* YCu3Al2 intermetallic (#191), neutral aluminum vacancy (V_Al), supercell size: 54 atoms, reference: pure elements: rVV10 (remark: doubtful: it includes the strain energy of another functional's geometry) formation energy 1.42 eV
* InGaAl4SbAs5 (#8): HSE06 computed band gap 1.25 eV
* Fr2NbF6 (P-3m1), neutral Nb interstitial, 27-atom cell, from the pure elements: GGA-PBEsol formation energy 4.96 eV
* RhPt2Cu5 intermetallic (#139): AM05 (remark: doubtful: it includes the strain energy of another functional's geometry) formation energy -0.05 eV/atom